Simulation summary

crystal  space group  functional  G-modulus [GPa]  Young's modulus E [GPa]
BaTi(PO4)2  P-3m1  DFT (r2SCAN)  40  103
Al<sub>2</sub>Zn<sub>3</sub>Te<sub>6</sub>  R3, no. 146  r2SCAN+rVV10  22  55
BiRh<sub>3</sub>Mg<sub>3</sub>  R-3m, no. 166  DFT (r2SCAN)  49  128
Ba3Al2P4  Pnma  DFT (r2SCAN)  26  65
TiBa<sub>2</sub>S<sub>4</sub>  Pnma, no. 62  r2SCAN+rVV10  17  44
FeAlTiO5  C2/m  r2SCAN+U  82  214
β-GaLiO<sub>2</sub>  -  DFT (r2SCAN)  50  129
MoHgO<sub>4</sub>  C2/c, no. 15  r2SCAN+U  34  89
PdSbTe  P213  DFT (PBEsol)  37  98
O3-MoLiO<sub>2</sub>  -  r2SCAN+rVV10  115  287
CuCaSF  P4/nmm, no. 129  r2SCAN+rVV10  43  111
Ca<sub>2</sub>O<sub>2</sub>F<sub>2</sub>  C2/m, no. 12  DFT (r2SCAN)  45  116